Computed values

crystal; space group; theory; remark; mixing energy relative to Cd2V2O7 and Ca2V2O7 in the C2/m structure [meV per atom]
CaCdV2O7; C2; DFT-HSE06; doubtful: it includes the strain energy of another functional's geometry; 1.597